{"compound": "bare Cu(111) surface", "system": "butylamine adsorbed, in-plane cell area 0.88 nm²", "method": "transition-state theory on r2SCAN+rVV10", "kB T² d ln k_des/dT for molecular desorption at 250 °C [eV]": 1.14, "log10 of the prefactor of molecular desorption in s⁻¹ at 250 °C": 17.4, "log10 of the first-order rate constant for molecular desorption in s⁻¹ at 150 °C": 3.8, "log10 of the first-order rate constant for molecular desorption in s⁻¹ at 250 °C": 6.5, "log10 of the first-order rate constant for molecular desorption in s⁻¹ at 350 °C": 8.2, "log10 of the first-order rate constant for molecular desorption in s⁻¹ at 450 °C": 9.5}
{"compound": "a-Ta2O5 with an OH site density of 4.7 sites/nm²", "system": "MoCl5 adsorbed on a full inhibitor layer of acetylacetone (enol) (bound by Hacac + OH* → C5H7O2* + H2O; 3.1 per nm²), less one molecule per cell,, in-plane cell area 1.27 nm²", "method": "transition-state theory on optB88-vdW//r2SCAN+rVV10", "remark": "not checked against measurements; one patch of a glass that a learned potential made; the slab has a lower form; with estimated vibrations", "kB T² d ln k_des/dT for molecular desorption at 400 °C [eV]": 1.52, "log10 of the first-order rate constant for molecular desorption in s⁻¹ at 250 °C": 2.6, "log10 of the first-order rate constant for molecular desorption in s⁻¹ at 400 °C": 5.9, "log10 of the first-order rate constant for molecular desorption in s⁻¹ at 550 °C": 8.0}
{"compound": "a-SiO2 with an OH site density of 4.1 sites/nm²", "system": "tetrakis(ethylmethylamido)hafnium adsorbed on a full inhibitor layer of trimethoxy(propyl)silane (bound by Si(nPr)(OMe)3 + H* → SiC5H13O2* + CH4O; 2.8 per nm²), less one molecule per cell,, in-plane cell area 1.45 nm²", "method": "transition-state theory on HSE06-D3(BJ)//r2SCAN+rVV10", "remark": "not checked against measurements; crowded by its periodic images; one patch of a glass that a learned potential made; the slab has a lower form; with estimated vibrations", "kB T² d ln k_des/dT for molecular desorption at 250 °C [eV]": 1.04, "log10 of the first-order rate constant for molecular desorption in s⁻¹ at 150 °C": 8.0, "log10 of the first-order rate constant for molecular desorption in s⁻¹ at 250 °C": 10.4, "log10 of the first-order rate constant for molecular desorption in s⁻¹ at 350 °C": 12.0}
{"compound": "a-MoO3 surface (4.1 OH nm⁻²) representing the native oxide of molybdenum", "system": "RuO4 adsorbed, in-plane cell area 1.46 nm²", "method": "transition-state theory on HSE06-D3(BJ)//r2SCAN+rVV10", "remark": "not checked against measurements; one patch of a glass that a learned potential made", "kB T² d ln k_des/dT for molecular desorption at 250 °C [eV]": 0.31, "log10 of the first-order rate constant for molecular desorption in s⁻¹ at 150 °C": 11.9, "log10 of the first-order rate constant for molecular desorption in s⁻¹ at 250 °C": 12.7}
{"compound": "amorphous Si3N4 with 4.3×10¹⁴ cm⁻² NH2 and 4.3×10¹⁴ cm⁻² NH", "system": "trichloro(propyl)silane adsorbed, in-plane cell area 1.16 nm²", "method": "transition-state theory on r2SCAN+rVV10", "remark": "not checked against measurements; one patch of a glass that a learned potential made; the slab has a lower form", "kB T² d ln k_des/dT for molecular desorption at 250 °C [eV]": 0.57, "log10 of the prefactor of molecular desorption in s⁻¹ at 250 °C": 17.5, "log10 of the first-order rate constant for molecular desorption in s⁻¹ at 150 °C": 10.6, "log10 of the first-order rate constant for molecular desorption in s⁻¹ at 250 °C": 12.0, "log10 of the first-order rate constant for molecular desorption in s⁻¹ at 350 °C": 12.8}
{"compound": "bare W(110) surface", "system": "HfCl4 adsorbed on a full inhibitor layer of thiophene (bound by thiophene → C4H4S*; 2.7 per nm²), less one molecule per cell,, in-plane cell area 1.48 nm²", "method": "transition-state theory on optB88-vdW//r2SCAN+rVV10", "remark": "not checked against measurements; with estimated vibrations", "kB T² d ln k_des/dT for molecular desorption at 250 °C [eV]": 2.23, "log10 of the first-order rate constant for molecular desorption in s⁻¹ at 150 °C": -8.3, "log10 of the first-order rate constant for molecular desorption in s⁻¹ at 250 °C": -3.2, "log10 of the first-order rate constant for molecular desorption in s⁻¹ at 350 °C": 0.3}
{"compound": "hydroxylated monoclinic ZrO2(-111), with 4.5 bridging OH per nm²", "system": "bis(cyclopentadienyl)dihydridomolybdenum adsorbed, 1.33 nm² cell", "method": "transition-state theory on r2SCAN+rVV10", "remark": "not checked against measurements; includes a rearrangement of the surface", "kB T² d ln k_des/dT for molecular desorption at 250 °C [eV]": 0.91, "log10 of the prefactor of molecular desorption in s⁻¹ at 250 °C": 17.3, "log10 of the first-order rate constant for molecular desorption in s⁻¹ at 150 °C": 6.5, "log10 of the first-order rate constant for molecular desorption in s⁻¹ at 250 °C": 8.6, "log10 of the first-order rate constant for molecular desorption in s⁻¹ at 350 °C": 9.9, "log10 of the first-order rate constant for molecular desorption in s⁻¹ at 450 °C": 10.9}
{"compound": "a-HfO2 with an OH site density of 6.7 sites/nm²", "system": "pentanenitrile adsorbed, in-plane cell area 1.19 nm²", "method": "transition-state theory on optB88-vdW//r2SCAN+rVV10", "remark": "not checked against measurements; one patch of a glass that a learned potential made", "kB T² d ln k_des/dT for molecular desorption at 250 °C [eV]": 1.08, "log10 of the first-order rate constant for molecular desorption in s⁻¹ at 150 °C": 4.8, "log10 of the first-order rate constant for molecular desorption in s⁻¹ at 250 °C": 7.3, "log10 of the first-order rate constant for molecular desorption in s⁻¹ at 350 °C": 9.0, "log10 of the first-order rate constant for molecular desorption in s⁻¹ at 450 °C": 10.2}
{"compound": "bare Mo(110) surface", "system": "bis(acetylacetonato)dioxomolybdenum adsorbed on a full inhibitor layer of bis(dimethylamino)dimethylsilane (bound by SiMe2(NMe2)2 → SiC6H17N2* + ½ H2; 2.0 per nm²), in-plane cell area 1.54 nm²", "method": "transition-state theory on rev-vdW-DF2//r2SCAN+rVV10", "remark": "not checked against measurements; it binds more strongly between the inhibitors; the adsorbed precursor is ionized, so this holds only at about one per cell; with estimated vibrations", "kB T² d ln k_des/dT for molecular desorption at 250 °C [eV]": 0.93, "log10 of the first-order rate constant for molecular desorption in s⁻¹ at 150 °C": 7.5, "log10 of the first-order rate constant for molecular desorption in s⁻¹ at 250 °C": 9.6, "log10 of the first-order rate constant for molecular desorption in s⁻¹ at 350 °C": 11.1}
{"compound": "a-Al2O3 with an OH site density of 7.2 sites/nm²", "system": "bis(ethylcyclopentadienyl)ruthenium adsorbed on a full inhibitor layer of (dimethylamino)trimethylsilane (bound by SiMe3(NMe2) + H* → SiC3H9* + C2H7N; 2.7 per nm²), less one molecule per cell,, in-plane cell area 1.11 nm²", "method": "transition-state theory on rev-vdW-DF2//r2SCAN+rVV10", "remark": "not checked against measurements; one patch of a glass that a learned potential made; the slab has a lower form; with estimated vibrations", "kB T² d ln k_des/dT for molecular desorption at 250 °C [eV]": 0.72, "log10 of the first-order rate constant for molecular desorption in s⁻¹ at 150 °C": 9.6, "log10 of the first-order rate constant for molecular desorption in s⁻¹ at 250 °C": 11.3, "log10 of the first-order rate constant for molecular desorption in s⁻¹ at 350 °C": 12.4}
{"compound": "a-TiO2 with an OH site density of 4.1 sites/nm²", "system": "butanethiol adsorbed, in-plane cell area 1.46 nm²", "method": "transition-state theory on optB88-vdW//r2SCAN+rVV10", "remark": "not checked against measurements; one patch of a glass that a learned potential made", "kB T² d ln k_des/dT for molecular desorption at 250 °C [eV]": 1.11, "log10 of the first-order rate constant for molecular desorption in s⁻¹ at 150 °C": 4.4, "log10 of the first-order rate constant for molecular desorption in s⁻¹ at 250 °C": 6.9, "log10 of the first-order rate constant for molecular desorption in s⁻¹ at 350 °C": 8.6, "log10 of the first-order rate constant for molecular desorption in s⁻¹ at 450 °C": 9.8}
{"compound": "bare Ru(0001)", "system": "tricarbonyl(trimethylenemethane)ruthenium adsorbed on a full inhibitor layer of butanal (bound by butanal → C4H7O* + ½ H2; 3.8 per nm²), less one molecule per cell,, 1.57 nm² cell", "method": "transition-state theory on r2SCAN+rVV10", "remark": "not checked against measurements; with estimated vibrations", "kB T² d ln k_des/dT for molecular desorption at 250 °C [eV]": 0.53, "log10 of the prefactor of molecular desorption in s⁻¹ at 250 °C": 17.6, "log10 of the first-order rate constant for molecular desorption in s⁻¹ at 150 °C": 11.2, "log10 of the first-order rate constant for molecular desorption in s⁻¹ at 250 °C": 12.4}